Calculated properties

MnPdAu2 in P4/mmm by r²SCAN => interband ε2 (3 eV) 13, interband ε2 (5 eV) 4.9